Al$_3$GaO$_6$ (R3) by hybrid DFT (HSE06) -> complexity factor of the electrons in HSE06 1, electron mass in HSE06, in the lightest direction 0.39 mₑ, electron mass in HSE06, in the heaviest direction 0.41 mₑ, assured complexity factor of the electrons in HSE06 1, assured density-of-states mass of the electrons in HSE06 0.39 mₑ, least vertical distance from the electrons' band to the next, near its edge, in HSE06, up to 5 eV 3.27 eV
kyanite (Al2SiO5) (P-1), ion: O, by: vacancy, directions: 1 by r2SCAN (on a learned potential's structures, which DFT didn't relax again where its forces were small, with any size correction from that potential's own relaxations) (remark: here with no correction for the supercell's size) -> migration barrier for O by vacancies along the easiest path 2.02 eV
Al$_5$Cu$_3$As$_2$Se$_6$ (I$\bar{4}$3m) by r2SCAN+rVV10 -> energy of formation -0.70 eV per atom
(0001)-oriented Zr$_8$CuN$_8$S$_5$ surface (P3m1) by DFT (r2SCAN) -> surface energy 0.78 J/m²